Calculated properties

1. Rb2CdNiF6 (Fm-3m), neutral interstitial copper atom (Cu(i)), cell size N_atoms = 30: DD-r²SCANH (remark: not the ground state) computed gap between the highest occupied and lowest unoccupied levels 3.179 eV, total spin moment ms of the cell 5 μB, largest single-site spin moment (m_max) 1.829 μB
2. Zr2VFe3 (P6_3/mmc): r²SCAN (remark: doubtful) lattice parameter a 5.091 Å, c-axis length 8.216 Å, density ρ 7.220 g/cm3, mean distance to the closest neighbouring atom 2.651 Å, shortest nearest-neighbor distance 2.493 Å
3. Sc3Te4 (C2/m): SOGGA average DOS within approximately ±0.2 eV of the Fermi level 0.527 states/eV per atom
4. Sc3Ti2TaN6 (C2/m), Nb substituting for Ti, 1 in 6: PBEsol average DOS within approximately ±0.4 eV of the Fermi level 0.323 states/eV per atom
5. CoIr2Ni3GeSi5 (Pmm2): r²SCAN V/N 12.3 Å³ per atom
6. MgCdZn3Te5 (R3m): PET-OMat-S+D3(BJ) (machine-learned potential) (remark: without LO-TO splitting) highest optical phonon frequency at Γ 285 cm⁻¹
7. beta-Ta2N, gallium substituting for tantalum (Ga(Ta)), x_Ga = 16.7%: r²SCAN average DOS within approximately ±0.4 eV of the Fermi level 0.321 states/eV per atom
8. V4CP2N (P-3m1), sulfur substituting for nitrogen (S(N)), site fraction 1/4: PBEsol substitutional energy 1.67 eV